Computed values

formula; symmetry; system; functional; energy difference ΔE with respect to the unstrained lattice [meV/atom]; average in-plane stress (tensile positive) [GPa]
B1 potassium fluoride; -; +3.6% equibiaxial strain in (111), other strain components zero; PBEsol+D3(BJ); 11.87; 2.722
Sr2ZrSnO6; I4/m; -1% biaxial strain in the (110) plane; PET-OMat-S (machine-learned potential); 2.904; -3.350
InGaZnO4; R3m; -0.75% biaxial strain in the (0001) plane; PBE; 1.108; -1.966
WMo3S7Te; P3m1; +2% biaxial strain in the (0001) plane, other dimensions held; GFN1-xTB (tight binding); 8.552; 3.694